Simulation summary

* rhombohedral AuSbSSe in R3m: PBE+D4 electronic DOS in a window of about ±0.2 eV centered on the Fermi energy 0.709 states/eV per atom, ⟨vF⟩ 4.113 10⁵ m/s
* rhombohedral Y2PbTiO6 in R32: DFT (PBEsol) a 5.820 angstrom, unit-cell edge length c 14.91 angstrom, density 6.022 g/cm^3, mean NN distance 2.030 angstrom
* tetragonal PTO: DFT (r2SCAN) harmonic mean of the directional hole effective masses 0.495 mₑ
* monoclinic WGeSi in Cm, under uniaxial strain of -1.5% in the [010] direction: DFT (r2SCAN) a 8.647 angstrom, b lattice parameter 3.219 angstrom, unit-cell edge length c 12.71 angstrom, density 11.16 g/cm^3, mean NN distance 2.613 angstrom, shortest Si–X distance (X in the first shell) 2.584 angstrom